DFT results

Within r²SCAN, Ni2 Sb1 Sr5 [I4/mcm] is found to have a Sr 4d projected DOS at the Fermi level (states/eV per Sr atom) of 0.52, a Ni 3d projected DOS at the Fermi level (states/eV per Ni atom) of 0.43, a Sb 5s projected DOS at the Fermi level (states/eV per Sb atom) of 0.025 and a Sb 5p projected DOS at the Fermi level (states/eV per Sb atom) of 0.40. Ag4 Al2 La1 Mg1 [R-3m] was studied in r²SCAN, where its La 5d projected DOS at the Fermi level (states/eV per La atom) equals 1.34, its La 4f projected DOS at the Fermi level (states/eV per La atom) equals 0.085, its Ag 4d projected DOS at the Fermi level (states/eV per Ag atom) equals 0.071 and its Al 3p projected DOS at the Fermi level (states/eV per Al atom) equals 0.71. Al1 Nb5 Ta2 [I4/mmm] was studied in r²SCAN, where its Ta 5d projected DOS at the Fermi level (states/eV per Ta atom) equals 1.00, its Nb 4d projected DOS at the Fermi level (states/eV per Nb atom) equals 1.17 and its Al 3p projected DOS at the Fermi level (states/eV per Al atom) equals 0.38. Within r²SCAN, ScAuGa [P-6m2] is found to have a Sc 3d projected DOS at the Fermi level (states/eV per Sc atom) of 0.56, an Au 5d projected DOS at the Fermi level (states/eV per Au atom) of 0.049, a Ga 4s projected DOS at the Fermi level (states/eV per Ga atom) of 0.017 and a Ga 4p projected DOS at the Fermi level (states/eV per Ga atom) of 0.13. Within r²SCAN, Ga1 S2 V1 [P-6m2] is found to have a Ga 4s projected DOS at the Fermi level (states/eV per Ga atom) of 0.24, a Ga 4p projected DOS at the Fermi level (states/eV per Ga atom) of 0.15, a V 3d projected DOS at the Fermi level (states/eV per V atom) of 0.88 and a S 3p projected DOS at the Fermi level (states/eV per S atom) of 0.15. Bi1 In2 Pt8 [P4/mmm] was studied in r²SCAN, where its Pt 5d projected DOS at the Fermi level (states/eV per Pt atom) equals 0.52, its In 5s projected DOS at the Fermi level (states/eV per In atom) equals 0.095, its In 5p projected DOS at the Fermi level (states/eV per In atom) equals 0.098, its Bi 6s projected DOS at the Fermi level (states/eV per Bi atom) equals 0.012 and its Bi 6p projected DOS at the Fermi level (states/eV per Bi atom) equals 0.23. Within r²SCAN, Y2Ni3CuSi4 [P-4m2] is found to have an Y 4d projected DOS at the Fermi level (states/eV per Y atom) of 0.48, a Ni 3d projected DOS at the Fermi level (states/eV per Ni atom) of 0.35, a Cu 3d projected DOS at the Fermi level (states/eV per Cu atom) of 0.12 and a Si 3p projected DOS at the Fermi level (states/eV per Si atom) of 0.26. Ni2MnGa [Fm-3m] was studied in r²SCAN, where its Ni 3d projected DOS at the Fermi level (states/eV per Ni atom) equals 1.11, its Mn 3d projected DOS at the Fermi level (states/eV per Mn atom) equals 0.31, its Ga 4s projected DOS at the Fermi level (states/eV per Ga atom) equals 0.053 and its Ga 4p projected DOS at the Fermi level (states/eV per Ga atom) equals 0.42. Within r²SCAN, Fe3 Pt2 [Fdd2] is found to have a Fe 3d projected DOS at the Fermi level (states/eV per Fe atom) of 0.45 and a Pt 5d projected DOS at the Fermi level (states/eV per Pt atom) of 0.20. Ba2ZnGaN [P21/m] was studied in r2SCAN+rVV10, where its Ba 5d projected DOS at the Fermi level (states/eV per Ba atom) equals 0.28, its Zn 3d projected DOS at the Fermi level (states/eV per Zn atom) equals 0.020, its Ga 4s projected DOS at the Fermi level (states/eV per Ga atom) equals 0.024, its Ga 4p projected DOS at the Fermi level (states/eV per Ga atom) equals 1.11 and its N 2p projected DOS at the Fermi level (states/eV per N atom) equals 0.21. Be5 Hf1 [P6/mmm] was studied in r²SCAN, where its Hf 5d projected DOS at the Fermi level (states/eV per Hf atom) equals 0.87. Within r²SCAN, Ba2 In1 Zn2 [Immm] is found to have a Ba 5d projected DOS at the Fermi level (states/eV per Ba atom) of 1.09, a Zn 3d projected DOS at the Fermi level (states/eV per Zn atom) of 0.008, an In 5s projected DOS at the Fermi level (states/eV per In atom) of 0.049 and an In 5p projected DOS at the Fermi level (states/eV per In atom) of 0.53. Within r²SCAN, In4 Mg4 Sn5 [I4/m] is found to have an In 5s projected DOS at the Fermi level (states/eV per In atom) of 0.15, an In 5p projected DOS at the Fermi level (states/eV per In atom) of 0.32, a Sn 5s projected DOS at the Fermi level (states/eV per Sn atom) of 0.085 and a Sn 5p projected DOS at the Fermi level (states/eV per Sn atom) of 0.45. Within r2SCAN+rVV10, Ge1 La4 Se1 Te2 [P2/m] is found to have a Se 4p projected DOS at the Fermi level (states/eV per Se atom) of 0.041. Within r2SCAN+rVV10, Pa1 Pu2 S6 Tl3 [C2/m] is found to have a Tl 6s projected DOS at the Fermi level (states/eV per Tl atom) of 0.003, a Tl 6p projected DOS at the Fermi level (states/eV per Tl atom) of 0.040, a Pa 6d projected DOS at the Fermi level (states/eV per Pa atom) of 0.054, a Pa 5f projected DOS at the Fermi level (states/eV per Pa atom) of 1.19, a Pu 6d projected DOS at the Fermi level (states/eV per Pu atom) of 0.051 and a Pu 5f projected DOS at the Fermi level (states/eV per Pu atom) of 3.00. Ni5 Rh1 Zr2 [Pbam] was studied in r²SCAN, where its Zr 4d projected DOS at the Fermi level (states/eV per Zr atom) equals 0.13, its Ni 3d projected DOS at the Fermi level (states/eV per Ni atom) equals 0.57 and its Rh 4d projected DOS at the Fermi level (states/eV per Rh atom) equals 0.54.